DFT results

1. gas-phase ligand exchange between RhH(CO)4 and SiH2Cl2 to form RhCl(CO)4 and SiH3Cl: PBE0-D3(BJ)//ωB97X-D3(BJ) (remark: not checked against measurements; part of the path wasn't followed, so the barrier may be higher) activation enthalpy at 298 K (from separated reactants, singlet path) 142.5 kJ/mol
2. N2O on an unsupported h-BN monolayer, coverage 0.74 per nm², intact: r2SCAN+rVV10 deformation energy of the surface 0.00 eV, deformation energy of the adsorbate 0.00 eV, interaction energy of the deformed adsorbate and surface -0.18 eV, nonlocal dispersion term of the adsorption energy -0.11 eV, zero-point energy change on adsorption 0.01 eV, highest harmonic wavenumber of the adsorbate 2336 cm-1
3. amorphous SiO2 with 4.1×10¹⁴ OH/cm², reaction O-H* + MoO2Cl2 → O-MoO2Cl* + HCl at a full inhibitor layer of 2,2,6,6-tetramethyl-3,5-heptanedione (enol) (bound by Hthd + OH* → C11H19O2* + H2O; 1.4 per nm²), less one molecule per cell,, 1.45 nm² cell: optB88-vdW//r2SCAN+rVV10 (remark: not checked against measurements; one patch of a glass that a learned potential made; the slab has a lower form) transition-state energy (relative to the separated reactants) -0.40 eV, activation barrier (from the adsorbed state) 0.57 eV, reaction energy (from the separated reactants to the adsorbed products) -0.85 eV, reaction energy (from the separated reactants to the separated products) -0.35 eV
4. ZnInGaO4 (space group R3m, No. 160), Ca(In) defect: DD-RSH-CAM (remark: a lower state may be missing; the carriers may be the host's own; a charge may not be stable; a further charge may be stable; this method missed its lab check) highest stable charge 1 e
5. the gas-phase dissociation RhH(CO) → Rh(CO) + H: B2GP-PLYP-D3(BJ)//ωB97X-D3(BJ) (remark: not checked against measurements) bond dissociation energy at 0 K 2.73 eV
6. atom of phosphorus in place of silicon at the coincidence boundary between Si-terminated (111) CoSi2 and Ta-terminated (0001) TaN of the WC structure type, one solute atom per 0.86 nm², matched at 7:12 surface cells, rotated by 10.9°, TaN strained by -2.2% and -2.2%: r2SCAN meta-GGA (remark: not checked against measurements; an idealized interface, with no sites tried inside the TaN; the conductor would break within itself first) free-surface segregation energy from a substitutional site in bulk CoSi2 (negative if bound) (solute on the CoSi2 fracture surface) -0.87 eV
7. the gas-phase reaction PdCp(allyl) + H2 → Pd(allyl)H + CpH: transition-state theory on ωB97M(2)//PBE0-D3(BJ) (remark: not checked against measurements; the saddle lies below the separated products; oxidative addition wasn't searched) log10 of the rate per molecule in s⁻¹ under 100 Pa of the co-reactant (200 °C) -8.9, log10 of the rate per molecule in s⁻¹ under 100 Pa of the co-reactant (300 °C) -6.6, log10 of the rate per molecule in s⁻¹ under 100 Pa of the co-reactant (400 °C) -5.1
8. otherwise H-passivated Si(001)-2×1 surface, reaction Si2H6(g) → SiH3* + SiH3* (dissociative adsorption; SiH3 goes to the Si atom and SiH3 to the Ge atom) at the two atoms of one dimer (bare Si and bare Ge), 2.36 nm² cell: transition-state theory on RPBE//r2SCAN+rVV10 (remark: r2SCAN+rVV10 missed its lab check on barriers) log10 of the rate of crossing the barrier in s⁻¹ (from the gas at 1 Torr, per free site, 400 °C) -7.3, log10 of the rate of crossing the barrier in s⁻¹ (from the gas at 1 Torr, per free site, 600 °C) -5.2, log10 of the rate of crossing the barrier in s⁻¹ (from the gas at 1 Torr, per free site, 800 °C) -3.9, log10 of the rate of crossing the barrier in s⁻¹ (from the gas at 1 Torr, per free site, 1000 °C) -2.9
9. clean (-111)-oriented monoclinic HfO2 surface, surface Hf atom (bonded to 6 O, and to F of the adsorbate; 1.3 Å below the adsorbate-free surface's top heavy atom) beside reacted HF (split into F (on Hf) and H (on O)), coverage 0.76 per nm²: PBEsol ΔSCF on r2SCAN+rVV10 geometries (remark: its lab check passed, but had no case like this; its calibration, in a metal, may not carry over; other products may be lower; less sure for a transition metal in a compound) core-level Hf 4f7/2 binding energy (from the vacuum level of the adsorbate-free surface, calibrated to one measured line) 21.20 eV
10. amorphous In2O3, reaction In-O + HF → In-F + H-O of one molecule with one In-O bond, at one 2.14 Å bond picked as typical, with the attacked In bonded to 6 O, and the leaving O to 3 In at angles of 100° and 118° to the bond: PBE0-D3(BJ) on r2SCAN+rVV10 geometries (remark: a learned potential made the glass) theoretical gap of the cell at Γ (before the molecule comes) 2.84 eV
11. perovskite modification of AgNbO3, stress-free, space group P21/c, pseudocubic axes a ≤ b ≤ c: DFT-LDA (remark: not checked against measurements) mean bond angle at the anions that join octahedra 155.4 degrees, largest deviation of a cell angle from 90° 1.6 degrees
12. Al0.75Sc0.25N (wurtzite), Y content 16.7% of cation sites, (0001) film at +2% biaxial strain, one quasi-random Al28Sc12Y8N48 cell, lowest unconstrained path found for polarization reversal in 48 formula units: HSE06 on r2SCAN+rVV10 geometries (remark: not checked against measurements) switching barrier 35.1 meV per formula unit
13. surface reaction CH3C* + O* ⟶ CH2C* + OH* on the Ir(111) slab: RPBE//rev-vdW-DF2 (remark: not checked against measurements) reaction energy (each species adsorbed separately) 0.56 eV
14. a shorted capacitor of tetragonal (P4mm) BaTiO3 (001) between TiN(001) electrodes, 17 cation planes thick, ending in BaO, rock-salt TiN strained to fit the film, abrupt single-domain model, planes counted from the interface that the polarization points away from: r2SCAN+rVV10 (remark: not checked against measurements; the electrode is strained by up to 6.1%) density of states at the Fermi level in cation plane 7 0.0038 per eV per cation, density of states at the Fermi level in cation plane 8 0.25 per eV per cation, density of states at the Fermi level in cation plane 9 0.0029 per eV per cation, density of states at the Fermi level in cation plane 10 0.22 per eV per cation, density of states at the Fermi level in cation plane 11 0.0028 per eV per cation, density of states at the Fermi level in cation plane 12 0.22 per eV per cation
15. gas-phase dissociation AlMe(OH2) → AlMe + H2O: ωB97M-V//ωB97X-D3(BJ) (remark: not checked against measurements) bond dissociation energy at 0 K 0.28 eV
16. H3PO4-assisted hydrolysis of the Si–N bond of SiH-NH at a corner of the Si4(NH)6 cage (silicon nitride cluster model, other corners H-terminated) in aqueous solution, 3 further explicit waters, etchant at 1 mol/L, associative path: LC-ωPBE-D3(BJ)/SMD//B3LYP-D4 (remark: this method missed its lab check; the change with temperature is unreliable; rough, as its top isn't a saddle; ωB97M-V's Si-N barriers are far below those from measured etch rates) log10 of the Eyring rate per bond in s⁻¹ (80 °C, 1 mol/L of etchant) 10.8, log10 of the Eyring rate per bond in s⁻¹ (160 °C, 1 mol/L of etchant) 10.3